Simulation summary

diamond-cubic Ge [Fd3̄m, #227], vacancy, total magnetic moment 2 μB for q = -2 and 1 μB for q = -3; HSE06 (remark: the spin is unsure; such energies were too low in their lab check); vertical optical emission energy, conduction band to defect, charge -2 before capture: 0.14 eV; vertical optical ionization energy, electron to the conduction band, initial charge state -3: 0.25 eV; vertical emission energy for radiative capture of a hole by the defect in charge state -3: 0.54 eV; vertical absorption energy for exciting a valence band electron to the defect at charge -2: 0.65 eV
reaction Al(CH3CH(CH2)CH3)(CH2CHCH2)* → Al(CH3CH(CH2)CH3)* + CH2CHCH2* on Al/Ir-terminated IrAl(110); optB88-vdW//rev-vdW-DF2 (remark: the same calculation in rev-vdW-DF2 missed its lab check); transition-state energy relative to the adsorbed reactant: 0.29 eV
LiIr [P6̄m2, #187]; HSE06 (remark: not checked against measurements); ballistic conductance per unit area across the (0001) plane: 0.0629 ×10¹⁵ S/m²; ballistic conductance per unit area across the (101̄0) plane: 1.13 ×10¹⁵ S/m²; ballistic conductance per unit area across the (112̄0) plane: 1.20 ×10¹⁵ S/m²; ballistic conductance per unit area across the (101̄1) plane: 1.01 ×10¹⁵ S/m²; average Sharvin conductance per unit area over all plane orientations: 0.922 ×10¹⁵ S/m²
the reaction hfac* → CF3C(O)CC(CF3)O* + H* on Ru(0001), hfac: hexafluoroacetylacetonate; RPBE//rev-vdW-DF2 (remark: not checked against measurements); reaction energy relative to isolated adsorbed species, without coadsorbate interactions: -0.13 eV
w-AlN, vacancy–C defect pair (Vac(Al)–C(N)), ground-state configuration in each charge state; r²SCAN (remark: not checked against measurements); relaxation volume in charge state -2 with the Fermi level at the valence band maximum: 6.1 Å^3; relaxation volume in charge state -2 with the Fermi level at the conduction band minimum: -7.4 Å^3; linear strain dependence of the formation energy under in-plane biaxial tension on (001), defect charge -2, Fermi level pinned at the valence band edge: -493 meV/%; strain sensitivity of the charged-state formation energy at the VBM, q = -2, uniaxial tensile stress along [100], signed per unit tensile strain: -176 meV/%
(2×1) Si(001) with H termination everywhere else, band of the symmetric Si-H stretch of SiH3 bonded to Si (2 modes per cell) at the reacting site after the step Si2H6(g) → SiH3* + SiH3* (at the two atoms of one dimer (bare Si and bare Si)), cell covering 2.4 square nanometres; PBEsol (remark: not checked against measurements; the product may have lower forms); surface-normal component of the infrared intensity per cell: 29 km/mol
bixbyite In₂O₃ [Ia3̄, #206], vacancy–Si defect pair (Vac(O)–Si(In)), charge +3, on the In site with 6 O at 2.13 to 2.23 Å, atom: O with 1 Si at 1.66 Å and 3 In at 2.38 to 2.43 Å, 1.7 Å from the defect; HSE06 ΔSCF on r²SCAN geometries (remark: such values missed their lab check); E_B(O 1s) − E_B(O 1s, perfect crystal): 1.71 eV
wurtzite GaN [P63mc], P on N's site next to a vacancy of N, charge 0, spin 1/2, about Cs symmetry, nucleus: Ga with 4 N at 1.93 to 1.94 Å, 6.19 Å from the atom with the most spin; r²SCAN on HSE06 geometries (remark: the isotropic part lacks core polarization; in a test radical the isotropic part was over 25% off the all-electron value); isotropic hf interaction constant a of ⁶⁹Ga: 65.9 MHz; anisotropic part (A∥ − a_iso)/2 of the ⁶⁹Ga hyperfine interaction: 5.19 MHz
adatom of yttrium on the Y-terminated (010) facet of YSi in the CrB structure, most stable termination, unreconstructed; r²SCAN + transition-state theory with r²SCAN vibrations (remark: this method missed its lab check on pure metals' adatoms; uses lower magnetic states in which it wasn't relaxed; this ideal face wouldn't be stable in equilibrium); log10 of the defect diffusion coefficient in cm²/s at 300 °C perpendicular to [001]: -13.2; log10 of the surface mass-transport diffusivity δD (cm³/s) at 100 °C across [001], stoichiometric crystal: -59.3; log10 of the surface mass-transport diffusivity δD (cm³/s) at 300 °C across [001], stoichiometric crystal: -41.7; log10 of the surface mass-transport diffusivity δD (cm³/s) at 400 °C across [001], stoichiometric crystal: -36.8
F-covered C54-TiSi₂(111) surface with Si termination (atomic F adlayer), 1.36 nm² of surface per periodic cell; optB88-vdW//rev-vdW-DF2 (remark: not checked against measurements; the surface itself rearranges); ΔE_f per adsorbate at 4.4 nm^-2 vs. F₂(g), mean: -4.04 eV; ΔE_f per adsorbate at 6.6 nm^-2 vs. F₂(g), mean: -4.01 eV; ΔE_f per adsorbate at 8.8 nm^-2 vs. F₂(g), mean: -4.02 eV
adlayer of iPr-amd on Si-terminated CoSi2(111), 1.49 nm² cell, iPr-amd: N,N'-diisopropylacetamidinate; optB88-vdW//rev-vdW-DF2 (remark: not checked against measurements); average formation energy per adsorbate at a coverage of 0.7 nm⁻², relative to gas-phase CH₄, NH₃ and H₂: 5.13 eV; average formation energy per adsorbate at a coverage of 1.3 nm⁻², relative to gas-phase CH₄, NH₃ and H₂: 5.14 eV; average formation energy per adsorbate at a coverage of 2.0 nm⁻², relative to gas-phase CH₄, NH₃ and H₂: 5.53 eV; average formation energy per adsorbate at a coverage of 2.7 nm⁻², relative to gas-phase CH₄, NH₃ and H₂: 6.10 eV
TiBr₄ on an otherwise clean Mo(110) surface, adsorbed without dissociation, 0.89/nm²; r²SCAN+rVV10 (remark: partly dissociated, with a bond stretched by over 18%; at best metastable, as a reacted form is lower in r2SCAN+rVV10); shortest bond from adsorbate Ti to surface Mo: 2.51 Å; shortest bond from adsorbate Br to surface Mo: 2.69 Å; largest change in bromine-titanium bond length on adsorption: 0.579 Å
amorphous InGaZnO₄ quenched at 3 K/ps, O atom (bonded to 2 Ga and 1 Zn at 1.87 to 1.92 Å), defect-free quenched configuration #4; r²SCAN (remark: such values missed their lab check; a learned potential made the glass); ¹⁷O quadrupolar coupling constant C_Q: 5.56 MHz; EFG tensor asymmetry: 0.46
InP [P6₃mc, #186], prism-plane stacking fault with (112̄0) fault plane, R = 1/2[11̄01]; r²SCAN (remark: not checked against measurements); fault energy per unit area: 403 mJ/m²
In-Ga-O in the amorphous phase (In:Ga at. ratio 2:1), In atom (neighbours O at 2.05, 2.06 and 2.11 Å; nearest metal In at 3.09 Å; 2.18 Å from the defect) at an O vacancy (charge +1; the missing O was bonded to 4 In; nearest metals In at 2.1 Å, In at 2.2 Å, In at 2.3 Å, In at 2.7 Å and Ga at 3.6 Å); r²SCAN (remark: a learned potential made the glass; this form is never the stable one in HSE06); integrated s spin density within the atom's PAW sphere: 0.037 electrons; p-orbital spin population in the atom's PAW sphere: 0.043 electrons; net spin of d character in the atom's projector augmented-wave sphere: 0.015 electrons
H interstitial near the amorphous Al₂O₃/amorphous InGa₃Zn₂O₈ interface, 1.9 Å inside a-Al₂O₃ from interface 1, coordinated by 1 O (q = +1) or 1 Ga (q = -1); r²SCAN (remark: one site in one model; the H stays a proton, with its electrons on the stack's own atoms; its depth differs with its charge; the same calculation in HSE06 missed its lab check); defect effective U parameter centered on charge state 0: -0.64 eV
gaseous CrF⁻, quintet, anion of: chromium monofluoride; ωB97X-D3(BJ); net Hirshfeld charge on the Cr atom: -0.54 e; net Hirshfeld charge on the F atom: -0.46 e; integrated spin density on the Cr atom (Hirshfeld partitioning): 3.95; integrated spin density on the F atom (Hirshfeld partitioning): 0.05
single-silanol-terminated (101) surface of α-cristobalite SiO₂ with a hydroxyl density of 4.9 nm⁻², etch step (*O)3Si(NH2) + HCl(g) → (*O)2SiCl(NH2) + *OH (HCl breaking the Si-O back bond), computational cell spanning 1.63 nm² in the surface plane; r²SCAN+rVV10; new Si-Cl bond length in the product: 2.08 Å; new O-H bond length in the product: 0.96 Å
amorphous indium gallium zinc oxide with an atomic ratio of In:Ga:Zn = 3:1:1, O atom (neighbours In at 2.07 Å (which has 5 O), In at 2.11 Å (5 O), In at 2.12 Å (5 O)), non-defective cell, melt-quench realization 2, spectrum broadened by 1 eV, photon energies calibrated using the experimental ZnO peak; LAK with a full core hole on r²SCAN geometries (remark: not checked against measurements; a learned potential made the glass); cross section at the 1st of 3 maxima in the O K-edge NEXAFS spectrum: 1.02 Mb; O K-edge absorption cross section at the 2nd of 3 peaks: 0.51 Mb; oxygen K-edge X-ray absorption cross section at peak 3 of 3: 0.78 Mb
single Ta_Al defect in the first atomic layer of RhAl(110) (Al/Rh termination); RPBE on rescaled rev-vdW-DF2 geometries (remark: the same calculation in rev-vdW-DF2 missed its lab check on pure metals); substitution energy of Ta for Al relative to bulk Ta and bulk Al: 1.32 eV; ΔE_seg (this site minus the equivalent site at 4.3 Å depth): -0.13 eV
the reaction WCl5* + Si* → WCl4* + SiCl* on W(110); harmonic transition-state theory on optB88-vdW//rev-vdW-DF2 (remark: the same calculation in rev-vdW-DF2 missed its lab check on barriers; only an estimate, as no saddle converged); log10 of the reverse rate constant in s⁻¹ at 300 °C, per site at unit coverages: 4.3
amorphous indium gallium zinc oxide with an atomic ratio of In:Ga:Zn = 1:2:1, O atom (bonded to 1 In, 2 Ga and 1 Zn; 2.83 Å from the defect) at an O vacancy holding two H (charge +2; as one H on metal and a hydroxyl; the missing O was bonded to 1 In, 2 Ga and 1 Zn; nearest metals Ga at 1.7 Å, Ga at 2.2 Å, In at 2.4 Å, Zn at 2.5 Å and Zn at 3.6 Å); r²SCAN (remark: such values missed their lab check; a learned potential made the glass); ¹⁷O quadrupolar coupling constant C_Q: 1.89 MHz; EFG tensor asymmetry: 0.82
adsorbate-free Si₀.₅Ge₀.₅(001)-(2×1) with its in-plane lattice constrained to that of Si (−2.0%), reaction SiH2Cl2(g) → SiHCl2* + H* (dissociative adsorption; SiHCl2 goes to the Si atom and H to the Ge atom) at the two atoms of one dimer (bare Si and bare Ge), cell cross-section 2.36 nm² parallel to the surface; transition-state theory on RPBE//r²SCAN+rVV10 (remark: r2SCAN+rVV10 missed its lab check on barriers; one random arrangement of the alloy); log₁₀ of the rate of crossing the barrier from the gas, per free site, in s⁻¹, at p = 1 Torr and T = 400 °C: -3.8; log₁₀ of the rate of crossing the barrier from the gas, per free site, in s⁻¹, at p = 1 Torr and T = 600 °C: -2.6; log₁₀ of the rate of crossing the barrier from the gas, per free site, in s⁻¹, at p = 1 Torr and T = 800 °C: -1.8; log₁₀ of the rate of crossing the barrier from the gas, per free site, in s⁻¹, at p = 1 Torr and T = 1000 °C: -1.2
Cu [Fm3̄m, #225], pair of substitutional magnesium (replacing copper) and interstitial oxygen atoms, 108-site supercell, pair separation 1.90 Å, 4 common host neighbors, O coordinated by 5 Cu; r²SCAN; change in relaxation volume upon pair formation: -0.4 Å^3; greatest distance moved by a host atom: 0.20 Å; q_Bader(Mg): 1.56 e; d_min(Mg-Cu): 2.51 Å; Mg off-site displacement: 0.15 Å; q_Bader(O): -1.25 e